First-principles data

Zn5SSe4 (R3m) | PBEsol | cell length a 3.942 Å | c 48.29 Å | ρ 5.174 g/cc | mean distance to the closest neighbouring atom 2.399 Å | shortest S–neighbor distance in the first coordination shell 2.319 Å | longest S bond length in the first coordination shell 2.376 Å
La$_4$B$_2$N$_5$ (C2/m) | PBEsol | ΔE$_f$ -1.47 eV atom⁻¹
Sc3InN4 (C2/m), -3% biaxial strain in the (001) plane, other dimensions held | LDA | calculated lowest direct bandgap 1.434 eV
zinc tin oxide ZnSn$_3$O$_4$ (I4mm), +1% uniaxial deformation along [001] | PBE+D3(BJ) | cell length a 5.439 Å | c 9.305 Å | ρ 5.859 g/cc | mean distance to the closest neighbouring atom 2.101 Å | shortest Zn–neighbor distance in the first coordination shell 2.021 Å | longest Zn bond length in the first coordination shell 2.021 Å
ordered Mg$_{0.25}$Zn$_{0.75}$O (Pm), ordering with Pm symmetry, 42% of pairs unlike | PET-OMat-S (machine-learned potential) | volume per atom 12.4 Å³/atom
Sn$_3$SiS$_2$Se$_6$ (P$\bar{3}$m1) | PBE+D3(BJ) | ΔE$_f$ -0.37 eV atom⁻¹
Hf-Zr-Au-In compound HfZr$_3$Au$_6$In$_6$ (I$\bar{4}$2m), under biaxial strain of -2.4% in the (001) plane | PET-OMat-S (machine-learned potential) | ΔE vs. the undeformed cell 7.780 meV/atom | half-trace of the in-plane stress tensor (compression negative) -2.675 GPa
cadmium indium tin oxide CdIn$_2$SnO$_6$ (P$\bar{6}$m2) | MACE-MPA-0 (machine-learned potential) | incompressibility 92 GPa
Ba$_3$In$_2$O$_3$S$_3$ (Imm2) | LAK (remark: doubtful: it includes the strain energy of another functional's geometry) | ΔE$_f$ -1.99 eV atom⁻¹
TiTaAl4 (Amm2), -2% uniaxial strain along [010] | r2SCAN | calculated VBM–CBM gap 0.00 eV
ZrPtS4 (P2/m), -3% biaxial strain in the (100) plane | SevenNet-l3i5+D3(BJ) (machine-learned potential) | ΔE vs. the undeformed cell 15.32 meV/atom | half-trace of the in-plane stress tensor (compression negative) -4.450 GPa
CdZn2Te3 (Imm2) | PBE | volume per atom 31.7 Å³/atom
ZrWSn$_2$Se$_4$S$_4$ (C2/m) | LDA (remark: doubtful: the average over energy may be far from the value at the Fermi level itself, and can even change the other way) | density of electronic states g(E) within roughly 0.4 eV on either side of the Fermi level 0.428 states/eV per atom
Mg$_4$SnSiO$_8$ (P2/m), pressure: 12 GPa | PBE | longest Mg bond length in the first coordination shell 2.294 Å | dilatation ΔV/V -7.799 %
Mn-Co compound MnCo (P$\bar{6}$m2) | LDA | volume per atom 9.7 Å³/atom
iron nickel oxide FeNi$_2$O$_3$ (P$\bar{3}$m1), under biaxial strain of +0.8% in the (10$\bar{1}$0) plane | PBE (remark: not the ground state) | density of electronic states g(E) within roughly 0.2 eV on either side of the Fermi level 0.801 states/eV per atom | spin polarisation near the Fermi level -52.08 % | maximum spin magnetic moment on a single atom 3.629 Bohr magnetons
MoSeTe (P$\bar{3}$m1) | HSE06@PBE | calculated lowest direct bandgap 1.761 eV
Sr-Ca-Re-Bi compound SrCaRe$_2$Bi$_4$ (P4mm) | LDA | volume per atom 25.2 Å³/atom
hcp Ni (P63/mmc) | rSCAN | magnetization M 0.70 Bohr magnetons per atom; vs measured: Ni (Fm-3m): saturation moment per atom 0.6 μB (bulk value)
Hf2ZrC3 (P-3m1), on the lattice of Hf2TiC3 | PBE | density of electronic states g(E) within roughly 0.2 eV on either side of the Fermi level 0.135 states/eV per atom
Mo3ReS8 (Imm2), strained +3.6% in shear between [001] and [010] | PBE+D3(BJ) | mean distance to the closest neighbouring atom 2.391 Å | shortest Mo–neighbor distance in the first coordination shell 2.396 Å | longest Mo bond length in the first coordination shell 2.441 Å
Y$_2$VAs$_2$O$_2$ (P$\bar{6}$m2), pressure: 2.5 GPa | PBE | density of electronic states g(E) within roughly 0.2 eV on either side of the Fermi level 0.430 states/eV per atom | spin polarisation near the Fermi level 64.41 % | maximum spin magnetic moment on a single atom 1.099 Bohr magnetons
ordered GaP$_{0.8}$As$_{0.2}$ (R3m), pressure: 0.5 GPa | MACE-MPA-0+D3(BJ) (machine-learned potential) | volume per atom 20.6 Å³/atom
PdPtNi2 (Pmm2) | PBEsol | calculated VBM–CBM gap 0.00 eV